Computed values

Calculations on C_O–Y_Al in α-Al2O3 (R-3c) (charge +3, spin 1/2, about C1 symmetry, nucleus: O with 4 Al at 1.84 to 1.96 Å, 2.52 Å from the atom with the most spin) with hybrid DFT (HSE06) yield a principal ¹⁷O hyperfine value (smallest in size) of -8.82 MHz, a principal ¹⁷O hyperfine value (middle in size) of -9.01 MHz, a principal ¹⁷O hyperfine value (largest in size) of -27.3 MHz and a core-polarization part of the isotropic ¹⁷O hyperfine coupling of 4.58 MHz.
Calculations on Al_Zr–Ta_Hf in HfZrO4 (Pc) (polar orthorhombic phase, Hf and Zr in alternate (001) planes, charge +1, spin 1/2, about C1 symmetry, nucleus: O with 1 Al at 1.98 Å, 1 Zr at 2.04 Å and 1 Hf at 2.15 Å, 2.43 Å from the atom with the most spin) with hybrid DFT (HSE06) (remark: a lower, rearranged state exists) yield a principal ¹⁷O hyperfine value (smallest in size) of -3.81 MHz, a principal ¹⁷O hyperfine value (middle in size) of -4.26 MHz, a principal ¹⁷O hyperfine value (largest in size) of -64.9 MHz and a core-polarization part of the isotropic ¹⁷O hyperfine coupling of 17.1 MHz.
With hybrid DFT (HSE06), we obtain for Mg_Hf–W_Hf in monoclinic HfO2 (P21/c) (charge -1, spin 1/2, about C1 symmetry, nucleus: O with 1 W at 1.86 Å, 1 Hf at 2.09 Å and 1 Mg at 2.30 Å, 1.86 Å from the atom with the most spin) a principal ¹⁷O hyperfine value (smallest in size) of 5.07 MHz, a principal ¹⁷O hyperfine value (middle in size) of 9.71 MHz, a principal ¹⁷O hyperfine value (largest in size) of -11.3 MHz and a core-polarization part of the isotropic ¹⁷O hyperfine coupling of 1.86 MHz.
With hybrid DFT (HSE06), we obtain for the Se_O defect in monoclinic ZrO2 (charge -1, spin 1/2, on the O site with 3 Zr at a mean 2.09 Å, about C1 symmetry, nucleus: O with 4 Zr at 2.14 to 2.28 Å, 2.14 Å from the atom with the most spin) a principal ¹⁷O hyperfine value (smallest in size) of 6.44 MHz, a principal ¹⁷O hyperfine value (middle in size) of 9.32 MHz, a principal ¹⁷O hyperfine value (largest in size) of -10.4 MHz and a core-polarization part of the isotropic ¹⁷O hyperfine coupling of 2.59 MHz.
Calculations on Na_Mg–V_Mg in MgO (charge 0, spin 3/2, about Cs symmetry, nucleus: O with 5 Mg at 2.13 to 2.22 Å, 2.9 Å from the atom with the most spin) with hybrid DFT (HSE06) yield a principal ¹⁷O hyperfine value (smallest in size) of 22.5 MHz, a principal ¹⁷O hyperfine value (middle in size) of 23.2 MHz, a principal ¹⁷O hyperfine value (largest in size) of -91.0 MHz and a core-polarization part of the isotropic ¹⁷O hyperfine coupling of 32.0 MHz.
With hybrid DFT (HSE06), we obtain for the Bi_La defect in hexagonal La2O3 (P-3m1) (charge +1, spin 1/2, about C3v symmetry, nucleus: O with 1 Bi at 2.14 Å and 3 La at 2.48 to 2.61 Å, with the most spin, mean of 3 alike) (remark: this charge is never the stable one) a principal ¹⁷O hyperfine value (smallest in size) of -0.69 MHz, a principal ¹⁷O hyperfine value (middle in size) of -1.44 MHz, a principal ¹⁷O hyperfine value (largest in size) of -96.6 MHz and a core-polarization part of the isotropic ¹⁷O hyperfine coupling of 27.4 MHz.
Calculations on F on O's site next to Y on Ge's site in α-quartz GeO2 (P3121) (charge -1, spin 1/2, about C1 symmetry, nucleus: O with 2 Ge at 1.74 to 1.79 Å, 1.79 Å from the atom with the most spin) with hybrid DFT (HSE06) (remark: this charge is never the stable one) yield a principal ¹⁷O hyperfine value (smallest in size) of -66.6 MHz, a principal ¹⁷O hyperfine value (middle in size) of -67.6 MHz, a principal ¹⁷O hyperfine value (largest in size) of -140 MHz and a core-polarization part of the isotropic ¹⁷O hyperfine coupling of 19.2 MHz.
With hybrid DFT (HSE06), we obtain for Si on Y's site next to a vacancy of Y in cubic Y2O3 (Ia-3) (charge -1, spin 1/2, on the Y site with 6 O at a mean 2.28 Å and the Y site with 6 O at a mean 2.28 Å, about C1 symmetry, nucleus: O with 4 Y at 2.21 to 2.33 Å, 2.78 Å from the atom with the most spin) (remark: this charge is never the stable one) a principal ¹⁷O hyperfine value (smallest in size) of -3.77 MHz, a principal ¹⁷O hyperfine value (middle in size) of -3.82 MHz, a principal ¹⁷O hyperfine value (largest in size) of -24.6 MHz and a core-polarization part of the isotropic ¹⁷O hyperfine coupling of 5.66 MHz.
With hybrid DFT (HSE06), we obtain for Al_Ga–Li_Ga in monoclinic Ga2O3 (charge 0, spin 1, on the Ga site with 4 O at a mean 1.84 Å and the Ga site with 6 O at a mean 2.00 Å, about C1 symmetry, nucleus: O with 2 Ga at 1.89 to 2.01 Å and 1 Li at 1.96 Å, with the most spin) a principal ¹⁷O hyperfine value (smallest in size) of 32.6 MHz, a principal ¹⁷O hyperfine value (middle in size) of 33.8 MHz, a principal ¹⁷O hyperfine value (largest in size) of -155 MHz and a core-polarization part of the isotropic ¹⁷O hyperfine coupling of 53.8 MHz.